Calculated properties

Sb$_{2}$AsSe$_{2}$ in C2/m, monoclinic; r2SCAN+rVV10; calculated band gap 0.00 eV
kawazulite (Bi$_{2}$Te$_{2}$Se), Ag$_{\mathrm{i}}$ defect; the study of a defect (r2SCAN+rVV10, against HSE06's band edges); defect's formation energy in mid-gap, under the growth that favours it 0.28 eV; interstitial's formation energy in mid-gap, from its element 0.28 eV
(110)-oriented Sc$_{4}$TiCo$_{5}$ surface in P4/mmm, tetragonal, NM calculation; r2SCAN+rVV10; surface energy 2.15 J/m²
wolframite InTaO4 in P2/c; HSE; formation energy -2.45 eV per atom
Ba$_{2}$In$_{5}$P$_{5}$ in Pnma, orthorhombic; HSE; calculated least direct gap 0.86 eV; calculated band gap with spin-orbit coupling 0.86 eV
(100)-oriented CeCoAl surface in C2/m, monoclinic, NM calculation; r²SCAN; surface energy 1.29 J/m²
Sc8CN3 in R-3m, interstitial H; r²SCAN; binding energy of one added H atom 0.87 eV; volume that one added H atom takes up -1.7 Å³; change of the cell's net moment with one H atom added 0.00 μB
SmCuZnAs$_{2}$ in P3m1, trigonal; r²SCAN; density 7.12 g/cm³; energy above competing phases -2 meV/atom
alarsite (aluminium arsenate), Vac$_{\mathrm{O}}^{×}$ defect, O-rich limit; r2SCAN+rVV10; formation energy 3.51 eV
Cu$_{4}$Si in I4/m, tetragonal, S$_{\mathrm{i}}$ defect; r²SCAN (remark: with the framework broken); binding energy of one added S atom -2.41 eV
2H delafossite silver indium oxide; r²SCAN; shear modulus 32 GPa; Young's modulus 88 GPa
(101)-oriented ZnBe$_{2}$Te$_{3}$ surface in Cc, monoclinic; r²SCAN; surface energy 0.39 J/m²